Compound, Case, Method, Remark, Result
ferroelectric orthorhombic (Pca2_1) Hf0.75Zr0.25O2 with 6.25% uncompensated oxygen vacancies (per O site), "stress-free, one quasi-random Hf24Zr8O60 cell, uniform polarization reversal through the tetragonal structure", HSE06 on r2SCAN+rVV10 geometries, -, theoretical band gap (at the transition state) 1.06 eV
"(Zn, Ge)-codoped w-AlN with Zn on 12.5% and Ge on 12.5% of cation sites", "stress-free, one quasi-random Al36Zn6Ge6N48 cell, uniform polarization reversal through the layered hexagonal structure", HSE06 on r2SCAN+rVV10 geometries, -, theoretical band gap (at the transition state) 2.65 eV
Lu-doped anatase TiO2 with 1 Lu on the Ti sublattice and 1 H at interstitial sites per 16 f.u., "lowest arrangement found, stress-free, space group Pm", HSE06 on r2SCAN+rVV10 geometries, not checked against measurements; 4f levels left out, theoretical band gap 3.73 eV
antipolar orthorhombic (Pbca) ZrO2 co-doped with 12.5 cat.% La and 6.25 cat.% Mo, "stress-free, one quasi-random Zr26La4Mo2O64 cell", r2SCAN+rVV10, not checked against measurements, theoretical band gap (counting any defect levels) 2.11 eV
tetragonal P42/nmc HfO2 with Y substituting 6.25% of the cation sites and charge-compensating vacancies on 1.56% of the O sites, "clamped to the polar phase's (111) plane at -2% biaxial strain, in its own lowest orientation, one quasi-random Hf30Y2O63 cell", HSE06 on r2SCAN+rVV10 geometries, "not checked against measurements; the tetragonal cell is distorted, and is tetragonal only on average", theoretical band gap (counting any defect levels) 6.00 eV
layered perovskite Sr5Ti4O13 (Ruddlesden-Popper type) with Sn occupying 2 of the Ti sites in every 2 formula units, "lowest arrangement found, stress-free, space group Aea2", HSE06 on r2SCAN+rVV10 geometries, not checked against measurements; its symmetry isn't settled, theoretical band gap 3.41 eV
"monoclinic (P21/c) Hf0.5Zr0.5O2 with Ga on 3.12% of the cation sites, Sc on 3.12% of the cation sites and compensating vacancies on 1.56% of the O sites", "stress-free, one quasi-random Hf15Zr15GaScO63 cell", HSE06, not checked against measurements, theoretical band gap (counting any defect levels) 5.27 eV
"Hf0.5Zr0.5O2:(Y,H) in the polar Pca2₁ phase, 6.25% cation-site Y and 3.12% anion-site H", "stress-free, one quasi-random Hf15Zr15Y2O62H2 cell", HSE06 on r2SCAN+rVV10 geometries, not checked against measurements, theoretical band gap (counting any defect levels) 5.66 eV
"Hf0.5Zr0.5O2 (monoclinic, P21/c) with an Se anion-site fraction of 6.25%", "stress-free, one quasi-random Hf16Zr16O60Se4 cell", HSE06, not checked against measurements, theoretical band gap (counting any defect levels) 2.77 eV
wurtzite ZnO with In on 8.33% of the cation sites and compensating vacancies on 4.17% of the cation sites, "stress-free, one quasi-random Zn42In4O48 cell, uniform polarization reversal through the layered hexagonal structure", HSE06 on r2SCAN+rVV10 geometries, -, theoretical band gap (at the transition state) 2.58 eV
monoclinic (P21/c) HfO2 with Sr on 3.12% of the cation sites and Ta on 6.25% of the cation sites, "stress-free, one quasi-random Hf29Ta2SrO64 cell", PBEsol, not checked against measurements, theoretical band gap (counting any defect levels) 3.62 eV
"tetragonal (P42/nmc) Hf0.5Zr0.5O2 co-doped with Al on 3.12% and Gd on 3.12% of the cation sites, with compensating vacancies on 1.56% of the O sites", "stress-free, one quasi-random Hf15Zr15AlGdO63 cell", LDA, not checked against measurements; 4f levels left out, theoretical band gap (counting any defect levels) 4.11 eV
HfO2 in the tetragonal P42/nmc structure with Al replacing 6.25% of the cations and H replacing 3.12% of the anions, "stress-free, one quasi-random Hf30Al2O62H2 cell", r2SCAN+rVV10, not checked against measurements, theoretical band gap (counting any defect levels) 5.05 eV
perovskite-type SrZrO3 incorporating 1 Al on the Zr sublattice and 1 H in the interstices per 8 formula units, "lowest arrangement found, stress-free, space group P1", HSE06 on r2SCAN+rVV10 geometries, not checked against measurements, theoretical band gap 5.23 eV
"(Ca, Sn)-codoped w-AlN with Ca on 25% and Sn on 25% of cation sites", "stress-free, one quasi-random Al24Ca12Sn12N48 cell", HSE06 on r2SCAN+rVV10 geometries, this method missed its lab check, theoretical band gap (counting any defect levels) 1.47 eV
wurtzite AlN with Be on 8.33% of the cation sites and Sn on 8.33% of the cation sites, "stress-free, one quasi-random Al40Be4Sn4N48 cell, uniform polarization reversal through the layered hexagonal structure", HSE06 on r2SCAN+rVV10 geometries, -, theoretical band gap (at the transition state) 3.38 eV
"Hf0.5Zr0.5O2:Al,Ti (P21/c monoclinic), Al on 6.25% and Ti on 3.12% of cation sites, compensating vacancies on 1.56% of O sites", "stress-free, one quasi-random Zr15Hf14Al2TiO63 cell", HSE06 on r2SCAN+rVV10 geometries, not checked against measurements, theoretical band gap (counting any defect levels) 4.95 eV
8-formula-unit SrZrO3 perovskite supercell with 1 Sc substituted for Zr and 1 F for O, "lowest arrangement found, stress-free, space group P1", DD-PBE0 on r2SCAN+rVV10 geometries, not checked against measurements, theoretical band gap 5.79 eV
bilayer of WSiGeN4 (N-Si-N-W-N-Ge-N from the bottom) in AbBcBbA BaAcAaB stacking, "sites lettered from the bottom, anions in capitals", HSE06 on r2SCAN+rVV10 geometries, not checked against measurements, theoretical band gap 1.63 eV
zincblende Al0.67Sc0.33N with 2.08% of the cations replaced by Si and 2.08% of the anions by C, "stress-free, one quasi-random Al31Sc16SiCN47 cell", r2SCAN, the same calculation in HSE06 missed its lab check, theoretical band gap (counting any defect levels) 2.62 eV
polar orthorhombic (Pca21) HfO2 with Sc on 6.25% of the cation sites and compensating vacancies on 1.56% of the O sites, "(001) film at +3% biaxial strain, one quasi-random Hf30Sc2O63 cell, uniform polarization reversal with oxygen crossing the cation planes, through Pbcm", HSE06 on r2SCAN+rVV10 geometries, -, theoretical band gap (at the transition state) 4.60 eV
Sn-alloyed SrHfO3 perovskite with 6 Sn on the Hf sublattice per 8 formula units, "one quasi-random cell, stress-free, space group P-1", DD-PBE0 on r2SCAN+rVV10 geometries, not checked against measurements, theoretical band gap 4.88 eV
polar orthorhombic (Pca21) HfO2 with Y on 6.25% of the cation sites and H on 3.12% of the anion sites, "stress-free, one quasi-random Hf30Y2O62H2 cell, lowest unconstrained path found for polarization reversal in 32 formula units", HSE06 on r2SCAN+rVV10 geometries, -, theoretical band gap (at the transition state) 5.86 eV
Hf0.5Zr0.5O2 (Pca2₁), "(011) film at -2% biaxial strain, one quasi-random Hf16Zr16O64 cell, uniform polarization reversal with the polar and spacer layers swapping roles", HSE06 on r2SCAN+rVV10 geometries, -, theoretical band gap (at the transition state) 5.94 eV
t-HfO2 (space group P42/nmc) with uncompensated vacancies on 1.56% of the O sublattice, "clamped to the polar phase's (001) plane at 0% biaxial strain, in its own lowest orientation, Hf32O63 cell", LDA, not checked against measurements, theoretical band gap (counting any defect levels) 1.57 eV
Ce-alloyed SrZrO3 perovskite with 1 Ce on the Zr sublattice per 8 formula units, "stress-free, space group P-1", HSE06 on r2SCAN+rVV10 geometries, not checked against measurements, theoretical band gap 4.60 eV
"vacancy-compensated Mg-doped HfO2 in the antipolar Pbca structure, 6.25% Mg on cation sites, 3.12% V_O on O sites", "clamped to the polar phase's (001) plane at -2% biaxial strain, in its own lowest orientation, one quasi-random Hf30Mg2O62 cell", r2SCAN+rVV10, not checked against measurements, theoretical band gap (counting any defect levels) 4.50 eV
t-phase ZrO2 (space group P42/nmc) with 6.25 cation% La and 6.25 cation% V, "stress-free, one quasi-random Zr28La2V2O64 cell", HSE06 on r2SCAN+rVV10 geometries, not checked against measurements, theoretical band gap (counting any defect levels) 3.99 eV
antipolar orthorhombic (Pbca) HfO2 co-doped with 9.38 cat.% Ga and 9.38 cat.% P, "stress-free, one quasi-random Hf26Ga3P3O64 cell", HSE06 on r2SCAN+rVV10 geometries, not checked against measurements, theoretical band gap (counting any defect levels) 5.22 eV
polar orthorhombic (Pca21) HfO2 with Ca on 6.25% of the cation sites and W on 6.25% of the cation sites, "stress-free, one quasi-random Hf28Ca2W2O64 cell", r2SCAN+rVV10, not checked against measurements, theoretical band gap (counting any defect levels) 2.88 eV
"strontium and niobium co-doped o-HfO2 (Pbcn), dopant contents 3.12% Sr and 6.25% Nb of cation sites", "stress-free, one quasi-random Hf29Nb2SrO64 cell", HSE06 on r2SCAN+rVV10 geometries, not checked against measurements, theoretical band gap (counting any defect levels) 5.09 eV
"lanthanum-doped HfO2 in the polar Pca2_1 phase, La on 6.25% of cation sites with compensating V_O on 1.56% of O sites", "(001) film at -2% biaxial strain, one quasi-random Hf30La2O63 cell, uniform polarization reversal with oxygen crossing the cation planes, through Pbcm", HSE06 on r2SCAN+rVV10 geometries, -, theoretical band gap (at the transition state) 5.00 eV